DFT results

We ran r²SCAN on indium substituting for aluminum near the interface of amorphous Al2O3 on amorphous InGaZnO4 (at a depth of 4.5 Å in amorphous Al2O3 from interface 2, 5-fold coordinated by O) (remark: one site in one model; shallow levels aren't counted) and found that its only stable charge state within the gap of amorphous InGaZnO4 is 0.00 e.
When silicon substituting for gallium near the interface of amorphous SiO2 on amorphous InGaZnO4 (at a depth of 1.8 Å in amorphous InGaZnO4 from interface 2, 5-fold coordinated by O) is calculated with TASK (remark: one site in one model; shallow levels aren't counted), the only stable charge state within the gap of amorphous InGaZnO4 is 1 e.
When C on O's site near the interface of amorphous HfO2 on amorphous InGaZnO4 (6.7 Å into the amorphous InGaZnO4 from interface 1) is calculated with HISS (remark: one site in one model; shallow levels aren't counted; includes a wider rearrangement of the stack), the only stable charge state within the gap of amorphous InGaZnO4 is 6 e.